DFT results

Formula, Symmetry, System, Method, Result
Ta4Cr3, P6/mmm, +3.6% uniaxial strain along [0001], PET-OMat-S (machine-learned potential), energy difference ΔE with respect to the unstrained lattice 16.52 meV per atom; uniaxial stress σ (positive in tension) 8.634 GPa
trigonal Ge3Ga3Sb3SeS2, No. 157, -2% uniaxial strain along [11-20], r2SCAN+D3(BJ), energy difference ΔE with respect to the unstrained lattice 2.805 meV per atom; uniaxial stress σ (positive in tension) -1.708 GPa
alpha-AgGaO2, -, +2% uniaxial strain along [11-20], DFT (PBEsol), energy difference ΔE with respect to the unstrained lattice 2.861 meV per atom; uniaxial stress σ (positive in tension) 3.769 GPa
tetragonal Cu2InAlS4, No. 121, -4.5% uniaxial strain along [001], DFT (PBEsol), energy difference ΔE with respect to the unstrained lattice 6.499 meV per atom; uniaxial stress σ (positive in tension) -2.277 GPa
Ge3Se4O2, P1, -2.4% biaxial strain in the (010) plane, DFT-LDA, energy difference ΔE with respect to the unstrained lattice 5.862 meV per atom; mean in-plane stress (negative in compression) -1.700 GPa
2H-SiC, -, +4.5% shear strain between [1-100] and [0001], PET-OMAD-S (machine-learned potential), energy difference ΔE with respect to the unstrained lattice 10.02 meV per atom; stress in shear 6.826 GPa
wurtzite ZnO, -, "-2.25% biaxial strain in the (10-10) plane, other dimensions held", DFT (PBEsol), energy difference ΔE with respect to the unstrained lattice 12.32 meV per atom; mean in-plane stress (negative in compression) -7.774 GPa
monoclinic NaAgF2, No. 11, "+2% uniaxial strain along [100], other dimensions held", CHGNet 0.3.0 (machine-learned potential), energy difference ΔE with respect to the unstrained lattice 1.039 meV per atom; uniaxial stress σ (positive in tension) 1.181 GPa
ZnAl2O4 spinel, -, -2% biaxial strain in the (110) plane, rigid-ion Morse (force field), energy difference ΔE with respect to the unstrained lattice 9.214 meV per atom; mean in-plane stress (negative in compression) -7.888 GPa
wurtzite BeO, No. 186, +1% uniaxial strain along [11-20], r2SCAN meta-GGA, energy difference ΔE with respect to the unstrained lattice 0.774 meV per atom; uniaxial stress σ (positive in tension) 4.007 GPa
cubic Be5Pt, No. 216, -2.4% biaxial strain in the (001) plane, MS2, energy difference ΔE with respect to the unstrained lattice 15.69 meV per atom; mean in-plane stress (negative in compression) -12.04 GPa
monoclinic CuAlGaS3Br, No. 8, +1.5% shear strain between [001] and [010], DFT (PBEsol), energy difference ΔE with respect to the unstrained lattice 0.401 meV per atom; stress in shear 0.408 GPa